We ran rev-vdW-DF2 on interstitial S in the subsurface of Co/Si-terminated CoSi2(110) (1.2 × 10¹⁴ S atoms/cm², most stable position in the 2.15–4.3 Å depth range) (remark: a host atom moved far off its site) and found that its vibrational frequency of S in the fixed host (lowest of three modes) is 259 cm⁻¹, its vibrational frequency of S in the fixed host (middle of three modes) is 266 cm⁻¹ and its vibrational frequency of S in the fixed host (highest of three modes) is 447 cm⁻¹. When the atomic S adsorbate on the Ru(10-11) slab (sulfur coverage of 1.5 nm⁻², most stable position) is calculated with rev-vdW-DF2, the vibrational frequency of S in the fixed host (lowest of three modes) is 212 cm⁻¹, the vibrational frequency of S in the fixed host (middle of three modes) is 226 cm⁻¹ and the vibrational frequency of S in the fixed host (highest of three modes) is 287 cm⁻¹. We ran rev-vdW-DF2 on the activated complex for sulfur diffusion into the (111) face of palladium (1.7 sulfur atoms nm⁻², on the path linking the energetically preferred shallow (≤ 2.15 Å) and deeper (2.15–4.3 Å) subsurface positions) (remark: the saddle leads to a state with a displaced host atom) and found that its vibrational frequency of S in the fixed host (lower of two modes across the path) is 299 cm⁻¹ and its vibrational frequency of S in the fixed host (higher of two modes across the path) is 366 cm⁻¹. We ran r2SCAN on an extra S atom in amorphous TiSi (in one cell, at the highest saddle of the easiest endless path, with nearby atoms Si 2.20, Ti 2.25, Ti 2.32, Ti 2.33 Å away) (remark: a learned potential made the glass; no mode is imaginary here, as the unstable one also moves the host) and found that its vibrational frequency of S in the fixed host (lowest of three modes) is 131 cm⁻¹, its vibrational frequency of S in the fixed host (middle of three modes) is 327 cm⁻¹ and its vibrational frequency of S in the fixed host (highest of three modes) is 449 cm⁻¹. We ran rev-vdW-DF2 on interstitial S in the subsurface of Si/Ti-terminated Ti5Si3(0001) (S in its lowest-energy position at depths up to 2.15 Å, 2.1 atoms nm⁻²) and found that its vibrational frequency of S in the fixed host (lowest of three modes) is 342 cm⁻¹, its vibrational frequency of S in the fixed host (middle of three modes) is 372 cm⁻¹ and its vibrational frequency of S in the fixed host (highest of three modes) is 376 cm⁻¹.